Computed values

## LuPdIn in P-62m, averaged over orientations, single crystal with fully diffuse surfaces
PBEsol + a Boltzmann size-effect model results
remark: not checked against measurements; its bulk resistivity comes from a calculation that missed its lab check
square-wire resistivity at 295 K and 5 nm linewidth: 87.1 μΩ cm
square-wire resistivity at 295 K and 10 nm linewidth: 66.5 μΩ cm
square-wire resistivity at 295 K and 20 nm linewidth: 56.2 μΩ cm
square-wire resistivity at 295 K and 50 nm linewidth: 50.3 μΩ cm

## t-ZrO2:Y (P42/nmc) with 6.25% Y on the cation sublattice and 1.56% charge-compensating V_O on the O sublattice, epitaxial constraint: polar phase (001), biaxial strain -3%, orientation of lowest energy for this phase, 1 SQS, Zr30Y2O63
r²SCAN results
remark: the same calculation in r2SCAN+rVV10 missed its lab check
relative energy (polar Pca2_1 film = 0): -28.9 meV per formula unit

## decomposition step of surface-bound cyclic CCCH2CH2CHCHCH2CH2 to cyclic CCCH2CH2CHCHCH2CH plus adsorbed H on Ru(0001)
r2SCAN+rVV10//rev-vdW-DF2 results
remark: the same calculation in rev-vdW-DF2 missed its lab check
barrier height from the adsorbed reactant to the transition state: 0.30 eV

## HfCl4 adsorbed on bare MgO(100), coverage 0.71 per nm², intact
r2SCAN+rVV10 results
remark: a bond of the surface opens
q_ads (Bader, net): -0.40 e
vacuum-level change caused by the adsorbate: 0.95 eV

## 4H-SiC, missing C atom neighboring Ti at the Si position, hk configuration, C(h) and Si(k) sites, total magnetic moment 1 μ_B for q = -1 and 0 μ_B for q = -2
HISS + one-dimensional multiphonon theory with HSE06 coupling results
remark: depends on where the coupling is taken; such values missed their lab check badly, and real capture can be far faster
electron capture cross section by direct multiphonon emission at 300 K for the defect in charge state -1: 2.3e-19 cm²

## dissociative electron attachment to gas-phase MoCl3I yielding MoCl2I⁻ + Cl
PBE0-D3(BJ)//ωB97X-D3(BJ) results
remark: not checked against measurements
0 K thermochemical threshold energy: 0.89 eV

## a-SiO2 with an OH site density of 4.1 sites/nm², reaction O-[C5H15N2Si]* + Hf(NMe2)4 → O-Hf(NMe2)3* + [C5H15N2Si]NMe2 (Hf(NMe2)4 = tetrakis(dimethylamido)hafnium) at a full inhibitor layer of tris(dimethylamino)(methyl)silane (bound by SiMe(NMe2)3 + H* → SiC5H15N2* + C2H7N; 1.4 per nm²), 1.45 nm² surface unit cell, gas-phase pressure of 10 Pa
transition-state theory on ωB97M-V//r2SCAN+rVV10 results
remark: not checked against measurements; from a constrained structure, not a true saddle; one patch of a glass that a learned potential made; the slab has a lower form; the true top may be higher; with estimated vibrations
base-10 logarithm of the unimolecular rate constant from the adsorbed state in s⁻¹ at 250 °C: -4.4

## the gas-phase dissociative electron attachment e⁻ + ZnMe(OtBu) → Zn(OtBu)⁻ + CH3
PBE0-D3(BJ)//ωB97X-D3(BJ) results
remark: not checked against measurements
0 K thermochemical threshold energy: 1.51 eV

## CHNH_ad → HCN_ad + H_ad on δ-Ni2Si (100) (Ni-terminated, axes b < a < c)
RPBE//rev-vdW-DF2 results
barrier height from the adsorbed reactant to the transition state: 1.44 eV

## Pt(CO)2 + PH3⁺ product channel in the gas-phase dissociation of Pt(CO)2(PH3)⁺
ωB97M-V//ωB97X-D3(BJ) results
remark: not checked against measurements
dissociation energy at 0 K: 3.11 eV

## SiCl4 on the clean rutile SnO2(110) surface, molecular adsorption, coverage 0.78 nm⁻²
r2SCAN+rVV10 results
remark: at best metastable, as a reacted form is lower in r2SCAN+rVV10
shortest Cl_ads–Sn_surf bond distance: 2.91 Å
maximum adsorption-induced Si–Cl bond length change: -0.035 Å

## InGaZnO4 in P2/m, F on O's site next to N on O's site, Ga and Zn ordered in rows, charge 0, C1 symmetry, local vibrational mode: the only one
RPBE at r2SCAN's lattice results
remark: its lab check passed, but had no case like this
harmonic wavenumber: 748 1/cm

## cubic Sc2O3 in No. 206, Cu at the Sc position, lattice site of multiplicity 8 and Wyckoff letter a, bonded to 6 O, bond lengths averaging 2.12 Å
HSE results
remark: a charge may not be stable; the carriers may be the host's own; this method missed its lab check
q_max (stable charge states): 2 e

## the reaction cyclo[CH2CH2CH2CH2CH2]* → cyclo[CH2CH2CH2CH2CH]* + H* on Ir(111)
rev-vdW-DF2 results
remark: not checked against measurements
reaction energy for separately adsorbed reactants and products: -0.14 eV

## Ge, substitutional Y atom, global-minimum configuration found for each charge state
HSE results
CTL (+1/-1) referenced to the valence band edge, cell volume changed hydrostatically by -1.5%: 0.049 eV
CTL (+1/-1) referenced to the valence band edge, cell volume changed hydrostatically by +1.5%: 0.069 eV
ε(+1/-1) − E_VBM for the lowest-energy orientation under [110] uniaxial stress at -1% strain: 0.008 eV
ε(+1/-1) − E_VBM for the lowest-energy orientation under [110] uniaxial stress at +1% strain: 0.035 eV

## amorphous mixed oxide of indium, gallium and zinc in the atomic proportions 5:1:6, O atom (bonded to 2 In and 2 Zn; 2.91 Å from the defect) at interstitial H (charge -1; as H on metal; nearest metals Zn at 1.7 Å, Zn at 1.7 Å, Ga at 2.8 Å, Zn at 3.0 Å and In at 3.1 Å)
r²SCAN results
remark: such values missed their lab check; a learned potential made the glass; usually not the lowest form at this charge
NQCC C_Q for ¹⁷O: 2.27 MHz
quadrupolar asymmetry parameter η_Q: 0.72

## Cu, substitutional Au atom
GGA-PBEsol results
remark: this method missed its lab check
diagonal component of the isotropic elastic dipole tensor, P_11 = P_22 = P_33 (positive for lattice expansion): 7.0 eV

## Si(100)-(2×1), with one H on each dimer atom, surface Si atom (bonded to H and 2 Si, and to Sn of the adsorbate; 0.1 Å above the adsorbate-free surface's top heavy atom) beside reacted Sn(NMe2)4 (split into C6H18N3Sn (on Si) and C2H6N (on Si)), coverage 0.85 per nm²
r2SCAN ΔSCF on r2SCAN+rVV10 geometries results
remark: its lab check passed, but had no case like this; other products may be lower
Si 2p3/2 core-electron binding energy (CEBE) from the adsorbate-free substrate's vacuum level on a scale anchored to one measured line: 104.15 eV
binding energy offset of the silicon 2p3/2 photoemission peak from the substrate's own peak: 0.30 eV
Si 2p3/2 CLS in the initial-state approximation, relative to the substrate peak: 0.17 eV
ΔBE_final(Si 2p3/2) vs. substrate peak: 0.13 eV

## a-Al2O3 with an OH site density of 7.2 sites/nm², reaction O-H* + MoO2Cl2 → O-MoO2Cl* + HCl at a full inhibitor layer of methanesulfonic acid (bound by MeSO3H + OH* → CH3SO3* + H2O; 3.6 per nm²), less one molecule per cell,, surface cell area 1.11 nm²
optB88-vdW//r2SCAN+rVV10 results
remark: not checked against measurements; one patch of a glass that a learned potential made; the slab has a lower form
apparent barrier (transition state vs. separated reactants): -0.02 eV
E_a from the adsorbed state: 1.27 eV
ΔE, separated reactants → separated products: -0.18 eV

## [Pd(NH2OH)(H2O)3]²⁺ complex in water, square planar, singlet, ligand bound by 1 amine N, protonated at O on N; ligand, in any protonation state: hydroxylamine
ωB97M-V/SMD//B3LYP-D4 with 12 explicit outer waters results
remark: a structure keeps a stray imaginary mode
total outer-water charge (IAO): 0.63 e

## tetragonal (P42/nmc) HfO2 with Zr on 50% of the cation sites, the dopants occupying adjacent cation planes in turn, normal to the c axis of the polar phase, fully relaxed Hf16Zr16O64 supercell
r2SCAN+rVV10 results
average Bader charge of Zr: 2.70 e
average Bader charge of Hf: 2.74 e
average Bader charge of O: -1.36 e

## V-doped 2H-WSe2 (P63/mmc) with 3.12% of W sites substituted (5.0×10²⁰ cm⁻³), bulk layered material, neutral dopants in a periodic supercell, r2SCAN+rVV10 lattice constants of the pristine host
r2SCAN on r2SCAN+rVV10 geometries results
remark: not checked against measurements
SOC-induced change in E_VBM − E_F (undoped host, rigid-band approximation, same hole concentration): -0.053 eV

## O vacancy with added N near the amorphous HfO2/amorphous InGaZn4O7 interface, 0.2 Å into the a-HfO2 from interface 1
TASK results
remark: one site in one model; the glass itself may hold the carrier; includes a wider rearrangement of the stack; the same calculation in HSE06 missed its lab check
+3/+2 CTL referenced to the VBM of amorphous InGaZn4O7: 0.30 eV
+1/-1 CTL referenced to the VBM of amorphous InGaZn4O7: 0.92 eV

## HfO2 in No. 29, Ti at the Hf position, global-minimum configuration found for each charge state
HSE results
remark: the supercell may bias an open shell's anisotropy; not checked against measurements
dE_f/dε_∥ ((001) biaxial strain, tension positive, charge state -1, E_F = E_VBM): 35 meV/%
strain sensitivity of the charged-state formation energy at the VBM, q = -1, uniaxial tensile stress along [100], signed per unit tensile strain: 24 meV/%

## Zr3Ga5 in No. 63, r²SCAN geometry, b < a < c setting
LAK + Boltzmann transport with a constant mean free path results
remark: not checked against measurements
transverse Lorentz-force magnetoresistance Δρ/ρ (mean over three axes, B × MFP = 100 T nm): 2.9 %
transverse Lorentz-force magnetoresistance Δρ/ρ (mean over three axes, B × MFP = 1000 T nm): 58 %
orbital magnetoresistance with field parallel to current (average of three axes, B times mean free path = 100 T nm): 1.3 %
orbital magnetoresistance with field parallel to current (average of three axes, B times mean free path = 1000 T nm): 22 %

## the gas-phase dissociative electron attachment e⁻ + HfCpH3 → HfCpH2⁻ + H
B2GP-PLYP-D3(BJ)//ωB97X-D3(BJ) results
remark: not checked against measurements; a ground state's spin is unsure
0 K thermochemical threshold energy: 2.87 eV

## splitting of surface-bound MoO2(NH2)Br2 into surface-bound MoO2(NH)Br2 and one hydrogen adatom on the (001) face of beta-Mo2N terminated by molybdenum and nitrogen
RPBE//rev-vdW-DF2 results
remark: this method puts whole depositions too far uphill
reaction energy for separately adsorbed reactants and products: 0.53 eV

## gas-phase oxidative addition Rh(C2H4)Cp + H2O → RhH(C2H4)Cp(OH)
r2SCAN-D4//ωB97X-D3(BJ) results
remark: the same calculation in ωB97M-V missed its lab check on transition metals' reaction enthalpies
reaction enthalpy ΔH_r (298 K): -46.9 kJ/mol

## initially clean Al(110) after adsorption of 2.2 Cl atoms per nm², reaction HCl(g) → Cl(surface) + 1/2 H2(g), 0.90 nm² supercell
rev-vdW-DF2//r2SCAN+rVV10 results
remark: r2SCAN+rVV10 missed its lab check
coverage-averaged reaction energy, 0 → this coverage: -1.49 eV

## bare, unpassivated (110) RuAl, C atom (in C2H5N; bonded to 2 H and N, and to Ru of the surface) of reacted Ta(NMe2)5 (split into C8H24N4Ta (on Al and Ru), C2H5N (on Al and Ru) and H (on Ru)), coverage = 1.00/nm2
PBEsol ΔSCF on r2SCAN+rVV10 geometries results
remark: its lab check passed, but had no case like this; other products may be lower
BE(C 1s) relative to the Fermi edge with single-line experimental calibration: 284.92 eV

## a-Si3N4 surface bearing 4.3 NH2 groups and 4.3 NH groups per nm², HfCl4 adsorbed on a full inhibitor layer of acetylacetone (enol) (bound by Hacac + NH2* → C5H7O2* + NH3; 3.4 per nm²), less one molecule per cell,, surface cell area 1.16 nm²
transition-state theory on ωB97M-V//r2SCAN+rVV10 results
remark: not checked against measurements; one patch of a glass that a learned potential made; the slab has a lower form; with estimated vibrations
activation energy for molecular desorption from the Arrhenius equation at 250 °C: 1.56 eV
common logarithm of k_des in s⁻¹ for the molecularly adsorbed species leaving intact at 150 °C: 0.2
common logarithm of k_des in s⁻¹ for the molecularly adsorbed species leaving intact at 250 °C: 3.7
common logarithm of k_des in s⁻¹ for the molecularly adsorbed species leaving intact at 350 °C: 6.1

## amorphous mixed oxide of indium, gallium and zinc in the atomic proportions 2:1:3, Zn atom (bonded to 4 O at 1.92 to 1.98 Å), melt-quench model no. 1, without defects
r2SCAN with semicore states results
remark: such values missed their lab check; a learned potential made the glass
nuclear quadrupole coupling constant C_Q of ⁶⁷Zn: 12.3 MHz